Crystal; Space group; Case; Theory; Result
hexagonal antiperovskite Ba3NBi(10-10) surface; -; 13.5 Å thick film; AM05; VBM depth below vacuum 2.3 eV
monoclinic AlGa7P6Sb2; Pm; Ga_Sb^{0} (next to 2 Al and 2 Ga), 32-atom supercell, elemental reference states; PBEsol; E_form 1.2 eV
monoclinic yttrium orthoniobate; P21; -; PBEsol; harmonic mean of the directional hole effective masses 1.927 m_0
trigonal Ga2NP; P3m1; S_N, 1 out of 9; PBEsol+D3(BJ); DOS within ~0.4 eV of E_F 0.062 states/eV per atom